## famatinite-type In3GaAs4 (I-42m)
PET-OMat-S+D3(BJ) (machine-learned potential) results
VRH shear modulus G: 26.10 GPa
Young's modulus (Voigt–Reuss–Hill average): 67.64 GPa
elastic stiffness constant C11: 77.59 GPa
elastic stiffness constant C12: 44.11 GPa
elastic stiffness constant C13: 43.97 GPa
elastic stiffness constant C33: 77.24 GPa

## SmScP2 (R-3m)
MACE-MPA-0 (machine-learned potential) results
VRH shear modulus G: 62.93 GPa
Young's modulus (Voigt–Reuss–Hill average): 152.8 GPa
elastic stiffness constant C11: 170.2 GPa
elastic stiffness constant C12: 43.85 GPa
elastic stiffness constant C13: 53.46 GPa
elastic stiffness constant C33: 160.6 GPa

## YPS (Pnma)
PET-OMAD-S (machine-learned potential) results
VRH shear modulus G: 60.89 GPa
Young's modulus (Voigt–Reuss–Hill average): 148.4 GPa
Poisson's ratio (Voigt–Reuss–Hill average): 0.219
longitudinal sound velocity vl (polycrystalline): 6.166 km/s
transverse acoustic velocity vT in polycrystalline form: 3.700 km/s
Debye temperature from elastic constants: 457.4 K

## SnSi5 (P3m1)
PET-OMat-S (machine-learned potential) results
VRH shear modulus G: 47.31 GPa
Young's modulus (Voigt–Reuss–Hill average): 116.9 GPa
elastic stiffness constant C11: 139.1 GPa
elastic stiffness constant C12: 43.52 GPa
elastic stiffness constant C13: 33.09 GPa
elastic stiffness constant C33: 166.1 GPa

## Mg2GeO4 (Imma)
MACE-MPA-0 (machine-learned potential) results
VRH shear modulus G: 87.59 GPa
Young's modulus (Voigt–Reuss–Hill average): 218.6 GPa
Poisson's ratio (Voigt–Reuss–Hill average): 0.248
longitudinal sound velocity vl (polycrystalline): 7.971 km/s
transverse acoustic velocity vT in polycrystalline form: 4.614 km/s
Debye temperature from elastic constants: 692.4 K
experiment: Mg2GeO4 (olivine structure, Pnma): longitudinal speed of sound = 7.31 km/s (polycrystal, bulk density 4.038 g/cm3), transverse speed of sound = 4.16 km/s (polycrystal, bulk density 4.038 g/cm3); Mg2GeO4 (spinel, Fd-3m): shear modulus = 110 GPa (single crystal, 298 K)

## Ta3Sn (Pm-3n)
PET-OMat-S (machine-learned potential) results
VRH shear modulus G: 35.72 GPa
Young's modulus (Voigt–Reuss–Hill average): 100.4 GPa
elastic stiffness constant C11: 241.1 GPa
elastic stiffness constant C12: 145.0 GPa
elastic stiffness constant C44: 29.25 GPa
Poisson's ratio (Voigt–Reuss–Hill average): 0.406

## GaAlBAs3 (Cm), in the unit cell of GaAlBP3
DFT-PBEsol results
VRH shear modulus G: 55.30 GPa
Young's modulus (Voigt–Reuss–Hill average): 147.4 GPa
Poisson's ratio (Voigt–Reuss–Hill average): 0.333
longitudinal sound velocity vl (polycrystalline): 6.390 km/s
transverse acoustic velocity vT in polycrystalline form: 3.200 km/s

## Mg2ScMoO6 (C2/m)
MACE-MPA-0 (machine-learned potential) results
VRH shear modulus G: 77.54 GPa
Young's modulus (Voigt–Reuss–Hill average): 199.8 GPa
Poisson's ratio (Voigt–Reuss–Hill average): 0.288
longitudinal sound velocity vl (polycrystalline): 7.963 km/s
transverse acoustic velocity vT in polycrystalline form: 4.344 km/s
Debye temperature from elastic constants: 638.4 K